Calculated properties

hydroxylated α-Al2O3(0001), with 15.3 bridging OH per nm², reaction Fe(CO)5 → Fe(CO)4* + CO (neutral ligand's displacement), 1.37 nm² cell / r²SCAN+rVV10 / new Fe-O bond length in the product 2.14 angstrom